{"formula": "Co3FeMn4", "sg": "P4/mmm", "xc": "r2SCAN", "remark": "doubtful", "formation energy [eV/atom]": -0.07}
{"formula": "LaNi2S4", "sg": "I4_1/a", "xc": "HSE06", "formation energy [eV/atom]": -1.09}
{"formula": "C10H12N2O4", "sg": "P-1", "xc": "r2SCAN+D3(BJ)", "formation energy [eV/atom]": -0.42}
{"formula": "HfPtSe6Sn", "sg": "P3m1", "xc": "SCAN+rVV10", "remark": "doubtful: it includes the strain energy of another functional's geometry", "formation energy [eV/atom]": -0.77}
{"formula": "Cu4IrW", "sg": "F-43m", "xc": "PET-OMAD-S (machine-learned potential)", "formation energy [eV/atom]": 0.09}
{"formula": "Cl4I2K2W", "sg": "I4/mmm", "xc": "PET-OMat-S (machine-learned potential)", "formation energy [eV/atom]": -1.28}
{"formula": "BeO2Zn", "sg": "I-42d", "xc": "PBEsol", "formation energy [eV/atom]": -2.13}
{"formula": "Hf3Ir2Nb3", "sg": "Pmm2", "xc": "PBEsol", "formation energy [eV/atom]": -0.45}
{"formula": "AsBaF", "sg": "Cmcm", "xc": "TPSS", "remark": "doubtful: it includes the strain energy of another functional's geometry", "formation energy [eV/atom]": -2.40}
{"formula": "BaAl2GeO6", "sg": "R-3", "xc": "HSE06", "formation energy [eV/atom]": -2.77}
{"formula": "Co2Ge2Ti3Zr", "sg": "Pm", "xc": "PBEsol", "formation energy [eV/atom]": -0.58}
{"formula": "CsGeSbI6", "sg": "P-31m", "xc": "r2SCAN", "formation energy [eV/atom]": -0.76}
{"formula": "As6Ba3HfZr2", "sg": "C2/m", "xc": "PBEsol", "formation energy [eV/atom]": -1.11}
{"formula": "TaMo3S7Se", "sg": "Cm", "xc": "rVV10", "formation energy [eV/atom]": -0.96}
{"formula": "Ag3HgTi4Zr4", "sg": "I4mm", "xc": "r2SCAN+SOC", "formation energy [eV/atom]": -0.09}
{"formula": "GeSiTa2", "sg": "Pmmm", "xc": "revTPSS", "remark": "doubtful: it includes the strain energy of another functional's geometry", "formation energy [eV/atom]": -0.25}